Calculated properties

compound & theory & remark & log10 k$_{des}$(200 °C) in s⁻¹ & log10 k$_{des}$(300 °C) in s⁻¹ & log10 k$_{des}$(400 °C) in s⁻¹ \\
\hline
Mo(N(CH3)2)4 adsorbed on Mo(321) & detailed balance with unit sticking on r²SCAN+rVV10//rev-vdW-DF2 & the same calculation in rev-vdW-DF2 missed its lab check on binding energies; some starts fell apart, so it may be short-lived & -28.9 & -20.0 & -13.8 \\